LiAlGeO4 [Imma, orthorhombic] was studied in HSE, where its net magnetic moment equals 0.00 μB per atom.
Within Boltzmann equation in PET-MAD, on a structure that the potential relaxed and DFT didn't, Ga2SbP [I-42d, tetragonal] (temperature: 300) is found to have a share of the lattice thermal conductivity that is tunnelling between modes at 300 K by the Boltzmann equation in a learned potential of 0.53 %, a share of the heat-carrying phonons' scattering that is by four-phonon collisions at 300 K by the Boltzmann equation in a learned potential of 12.3 %, a free path beyond which half of the heat is carried at 300 K by the Boltzmann equation in a learned potential of 292.1 nm, a lattice thermal conductivity along a at 300 K by the Boltzmann equation in a learned potential of 27.44 W/(m K), a lattice thermal conductivity along b at 300 K by the Boltzmann equation in a learned potential of 27.44 W/(m K) and a lattice thermal conductivity along c at 300 K by the Boltzmann equation in a learned potential of 23.63 W/(m K).
Within r²SCAN+rVV10, BeMoN2 [P63mc] is found to have a net magnetic moment of 0.00 μB per atom.
YSc2P2S [Immm] was studied in GGA-PBEsol, where its bulk modulus equals 100 GPa.
Within r²SCAN, Sr2Ir2O7 [Fd-3m] is found to have a shear modulus of 84 GPa and a Young's modulus of 216 GPa.
Within r²SCAN, Be2CrTe3 [P42/mmc] is found to have a largest atomic moment of 3.69 μB, a magnetisation of 0.00 T and a lead of parallel spins over the best other order of -27 meV per magnetic atom.
Within r²SCAN, Cs2RbGaOS2 [P21/c, monoclinic] is found to have a density of 3.94 g/cm³, an energy above competing phases of 0 meV/atom and a cohesive energy of 3.46 eV/atom.
LiPd4O5 [Pmmm, orthorhombic] was studied in r²SCAN, where its computed band gap equals 0.00 eV.
CrRuB4 [Pmma, orthorhombic] was studied in SCAN, where its computed band gap equals 0.00 eV.
SrRh2Bi2 [P21/m] was studied in r²SCAN, with independent particles, where its film's extinction coefficient k at 365 nm equals 1.63 and its film's refractive index n at 365 nm equals 2.29.
SrCaPbSe3 [I4mm, tetragonal] was studied in r²SCAN+rVV10, where its bulk modulus equals 50 GPa.
Within r²SCAN+U, Ta2V4O9 [P3c1, trigonal] is found to have a bulk modulus of 174 GPa.